Calculated properties

With PBEsol, we obtain for LiZn2AlSe4 in I-4 (on the lattice of LiCd2AlSe4) a bulk modulus of 30 GPa. Calculations on delafossite copper indium oxide (+2.25% shear strain between [0001] and [11-20]) with B3PW91 yield a calculated smallest direct gap of 2.904 eV. Calculations on Co2PdSi2 in P3m1 with BEEF-vdW (remark: doubtful: it includes the strain energy of another functional's geometry) yield a formation energy of -0.06 eV/atom. Calculations on Ru2Ni3PtAl6 in P4/mmm with PBEsol yield an elastic constant C33 of 290.2 GPa, an elastic constant C44 of 107.2 GPa, a Poisson's ratio (Hill average) of 0.299, a longitudinal speed of sound in a polycrystal of 6.201 km/s, a transverse speed of sound in a polycrystal of 3.322 km/s and an elastic Debye temperature of 473.5 K.